crystal, symmetry, system, method, result
Na2ZnSiTe4, I-4, -, HSE06, calculated bandgap 2.54 eV
Pb6CdSe7, I4/mmm, -, PBEsol, lowest q = 0 optical phonon frequency ν_opt (minus sign if imaginary) -46.38 cm⁻¹
Ag4LiI5, R-3m, -, PBEsol, G_Hill 13.76 GPa; Young's modulus (Voigt–Reuss–Hill average) 36.98 GPa; elastic stiffness constant C11 57.14 GPa; elastic stiffness constant C12 29.30 GPa; elastic stiffness constant C13 31.80 GPa
NaGeNO, Pmmn, -, SCAN, calculated bandgap 1.84 eV
K2AuBi, Cmcm, -, PET-OMAD-S (machine-learned potential), V/N 34.2 A^3/atom
Ga2SeS, R3m, -0.5% uniaxial strain along [1-100], r2SCAN+D3(BJ), lowest q = 0 optical phonon frequency ν_opt (minus sign if imaginary) 20.08 cm⁻¹
Ge3Sn2SeTe4, I4mm, -, r2SCAN, D_calc 6.006 g/cm3; mean distance to the closest neighbouring atom 2.794 angstrom; cell length a 4.325 angstrom; c-axis lattice parameter 30.89 angstrom; average of the 6 shortest interatomic distances from the Ge site 3.052 angstrom
SiGeN2O, P1, +0.75% biaxial strain in the (001) plane, r2SCAN, V/N 12.4 A^3/atom